Simulation summary

## NaW2O6 (I4/mmm, No. 139)
DFT-PBEsol results
formation enthalpy: -2.24 eV per atom

## anti-CdI2-type Ta2C
r²SCAN+rVV10 results
formation enthalpy: -0.71 eV per atom
lab value: formation enthalpy -51 kcal/mol (298 K)